formula; symmetry; case; method; remark; result
GaIn₄P₅; R3m; -; r²SCAN; -; "lowest ω_opt(Γ) (< 0 if imaginary) 41.37 cm^-1; average lattice thermal conductivity at 300 K 35.13 W/m-K; in-plane (⊥ c) lattice thermal conductivity at 300 K 37.46 W/m-K; mean κ_lat of the monoisotopic crystal at T = 300 K 35.51 W/m-K"
Ba₂NI; P6₃/mmc; at 0.5 GPa; HSE; -; computed minimum vertical band gap 2.075 eV
Ga₅SbAs₄; I-4; -; MGGAC; -; directional harmonic mean hole mass ⟨1/m_h*⟩⁻¹ 0.188 m_e
In₂Cd₃O₆; R3m; -; r²SCAN; -; atomic volume 15 Å³/atom
TaO; R-3m; on the lattice of VO; r²SCAN; without LO-TO splitting; highest-frequency Γ mode without LO–TO splitting 721 cm^-1
Nb11Cu; Immm; -; r²SCAN; without LO-TO splitting; highest-frequency Γ mode without LO–TO splitting 232 cm^-1
NiFe₂Mn₂; I4mm; -0.5% uniaxial strain along [001]; GGA-PBEsol; "doubtful; without LO-TO splitting"; highest-frequency Γ mode without LO–TO splitting 316 cm^-1
ZrHf₅O₆; P-6; +4.5% shear strain between [1-100] and [0001]; HSE; -; "strain energy 11.69 meV per atom; shear component of the stress tensor 6.655 GPa"
Co₂LaMgP₂; P-3m1; -; BEEF-vdW; -; ΔE_f -0.8 eV atom⁻¹
Pd₄Ti; I4/m; on the lattice of CrPd4; DFT-LDA; -; D(E) averaged from about 0.2 eV below to about 0.2 eV above E_F 1.028 states/eV per atom
HfIrCu; Cmcm; +0.8% biaxial strain in the (010) plane; r²SCAN; -; "lattice constant a 4.227 Å; unit-cell parameter b 9.005 Å; cell length c 5.099 Å; crystal density 14.86 g/cm3; average nearest-neighbour interatomic distance 2.628 Å; shortest Ir–neighbor distance in the first coordination shell 2.626 Å"
SnAg4In3; P-6m2; -; HSEsol; doubtful; D(E) averaged from about 0.2 eV below to about 0.2 eV above E_F 0.335 states/eV per atom
AuPt₅; P4/mmm; -; LAK; -; computed band gap 0.0 eV
CsKAg2O4; C2; -3% biaxial strain in the (001) plane, other dimensions held; r²SCAN+D3(BJ); -; "strain energy 7.767 meV per atom; half-trace of the in-plane stress tensor (compression negative) -2.039 GPa"
CuBS₂; I-42d; -; PET-MAD-S 1.6+D3(BJ) (machine-learned potential); -; ΔE_f -0.5 eV atom⁻¹
SnMoTi₂; Ama2; -; GGA-PBEsol; doubtful; electrical resistivity at 300 K 172 μΩ cm
Cd₂SrF₆; P-31m; -; PET-MAD-S 1.6+D3(BJ) (machine-learned potential); -; ΔE_f -3.0 eV atom⁻¹
MnSeTe; P3m1; -; optB88-vdW; -; total magnetic moment per atom 1.0 Bohr magnetons per atom
SnSrAs; P2₁/m; -; vdW-DF2; -; D(E) averaged from about 0.4 eV below to about 0.4 eV above E_F 0.500 states/eV per atom
Ga₃IrMg₃Ge₂; P-62m; -; GGA-PBEsol; without LO-TO splitting; highest-frequency Γ mode without LO–TO splitting 238 cm^-1
Ag₂O₃; Fdd2; +3% uniaxial strain along [001], other dimensions held; HSE; -; computed band gap 2.0 eV
Sr₂SeS₂; C2/m; -; r²SCAN+D4; -; directional harmonic mean hole mass ⟨1/m_h*⟩⁻¹ 0.717 m_e
NaYSSe; R3m; -; HISS; -; elastic Debye temperature θ_D 319.1 K
Hf2NbGa; P4/mmm; -; PET-OMAD-S (machine-learned potential); -; "second-order elastic constant C11 126.5 GPa; second-order elastic constant C12 135.2 GPa; second-order elastic constant C13 89.79 GPa; second-order elastic constant C33 151.2 GPa; second-order elastic constant C44 59.74 GPa"